According to r2SCAN meta-GGA, BiAg5Pd6 (space group Cmmm) has an energy of formation of -0.12 eV/atom.

At the r2SCAN meta-GGA level, Sr2MgAg3Al4 (space group P-4m2) shows a mean Bader basin volume (Sr) of 19.8 Å³, a mean Bader basin volume (Mg) of 8.2 Å³, a mean Bader basin volume (Ag) of 31.9 Å³ and a mean Bader basin volume (Al) of 20.7 Å³.

According to r2SCAN meta-GGA, MgGeP (space group P-3m1) has a field gradient Vzz (Mg) of 2.91 ×10²¹ V/m², a field gradient's asymmetry (Mg) of 0.00, a quadrupole coupling size (Mg) of 14.0 MHz, a highest NQR line (Mg) of 4.20 MHz, a field gradient Vzz (Ge) of -0.85 ×10²¹ V/m² and a field gradient's asymmetry (Ge) of 0.01.

According to r2SCAN meta-GGA, KNpO5C (space group P63/mmc) has an energy of formation of -2.53 eV/atom.

At the r2SCAN+rVV10 level, Bi2Sc4SbSe (space group P2/m) shows a calculated band gap with spin-orbit coupling of 0.00 eV.

At the r2SCAN meta-GGA level, Cu4Pd5Cr (space group P4/mmm) shows a mean Bader basin volume (Cr) of 10.9 Å³, a mean Bader basin volume (Pd) of 16.1 Å³ and a mean Bader basin volume (Cu) of 10.9 Å³.

According to r2SCAN meta-GGA, Bi2Se3O10 (space group C2/c) has an electron mass (at 17° from a) of 0.59 m_e, an electron mass (along b) of 2.4 m_e and an electron mass (at 17° from the normal to the ab plane) of 6.6 m_e.

According to r2SCAN meta-GGA, IrCaSrO6 (space group P-31c) has a sizes of spin moments (with spin-orbit coupling, Ir) of 0.33 μB and a net spin moment (with spin-orbit coupling) of 0.89 μB per formula unit.

According to r2SCAN meta-GGA, Pd6AgGa (space group P4/mmm) has a mean interband ε2 from 800 to 2500 nm of 37.

At the r2SCAN+rVV10 level, TlBa2YS5 (space group Cmc21) shows an energy above hull of 0.0 meV/atom, a cohesive energy of 4.85 eV/atom, a density of 5.05 g/cm³ and a formation energy with spin-orbit coupling of -1.894 eV/atom.

At the r2SCAN meta-GGA level, Cu4BaP10 (space group R3m) shows an electron mass (in the ab plane) of 0.23 m_e and an electron mass (along c) of 0.21 m_e.

At the r2SCAN meta-GGA level, InBiSr2O6 (space group P21/c) shows a mean electron mass of 0.54 m_e.

At the r2SCAN meta-GGA level, Sn3Ir4Sr2Sb (space group P-4m2) shows a quadrupole coupling size (Sb) of 152 MHz and a highest NQR line (Sb) of 45.5 MHz.

At the r2SCAN+U shifted to the HSE06 gap level, Mn2CrV3(PO4)6 (space group P1) shows a refractive index at 589 nm (at 58° from b) of 1.68, a refractive index at 589 nm (at 16° from c) of 1.80 and a refractive index at 589 nm (at 38° from b) of 1.88.

According to r2SCAN+rVV10 shifted to the HSE06 gap, C16H16N2O4Zn (space group P2/c) has an onset of direct absorption at 1 per μm of 3.70 eV, a calculated onset above band gap of 0.10 eV, an onset of direct absorption at 10 per μm of 3.99 eV, a direct absorption at 589 nm of 0.00 per μm and an efficiency of an ideal solar cell 0.5 μm thick by direct absorption of 0.4 %.

At the r2SCAN+rVV10 level, ordered Cs1.5Rb0.5Te (space group P-4m2) shows an energy above hull of 34 meV/atom, a cohesive energy of 2.58 eV/atom, a density of 3.64 g/cm³ and a formation energy with spin-orbit coupling of -1.216 eV/atom.

According to r2SCAN meta-GGA, SrNb6O16 (space group Amm2) has a density of 5.04 g/cm³.

According to r2SCAN shifted to the HSE06 gap, Ag2SeF6 (space group C2/m) has an onset of direct absorption at 1 per μm of 4.55 eV, a calculated onset above band gap of 0.63 eV, an onset of direct absorption at 10 per μm of 4.71 eV, a direct absorption at 589 nm of 0.00 per μm and an efficiency of an ideal solar cell 0.5 μm thick by direct absorption of 0.0 %.

At the r2SCAN meta-GGA level, Ni8MnY3 (space group R3m) shows an energy of formation of -0.34 eV/atom.

At the r2SCAN meta-GGA level, Pd2ZrY (space group P4/mmm) shows an interband ε2 (0.5 eV) of 51, an interband ε2 (0.75 eV) of 24, an interband ε2 (1 eV) of 17, an interband ε2 (1.25 eV) of 16, an interband ε2 (1.5 eV) of 15 and an interband ε2 (2 eV) of 12.

According to r2SCAN meta-GGA, NiMo3Ti4 (space group Pmmm) has an interband ε2 (3 eV) of 19 and an interband ε2 (5 eV) of 12.

According to r2SCAN meta-GGA, kawazulite (Bi2Te2Se) has a r2SCAN gap without the coupling of 0.57 eV. In the lab, Bi2Te2Se (R-3m) shows a band gap of 0.3 eV.

According to r2SCAN+U, K2Co(H2P2O7)2·2H2O (space group P-1) has a mean spins with what they induce (Co) of 3 μB.

At the r2SCAN+rVV10 level, La8Ge3SbTe4 (space group R-3m) shows an electrons per atom (filled shells, La 5d) of 2.0, an electrons per atom (filled shells, La 4f) of 0.1, a band centre from the Fermi level (filled shells, La 4f) of -1.71 eV, an electrons per atom (filled shells, Ge 4s) of 1.4, a band centre from the Fermi level (filled shells, Ge 4s) of -7.47 eV and an electrons per atom (filled shells, Ge 4p) of 3.1.